Calculated properties

Formula & Symmetry & Case & Functional & Volume [Å³ per atom] \\
\hline
AsMgPSi & C2 & I212121 configuration & SevenNet-0 (machine-learned potential) & 22.7 \\
TiCrNb2C4 & C2/m & - & MACE-MPA-0 (machine-learned potential) & 10.4 \\
InMg2Rh3 & P4/mmm & - & DFT (PBEsol) & 15.2 \\
Ag2GaInPt4 & P4/mmm & - & DFT (r2SCAN) & 16.1 \\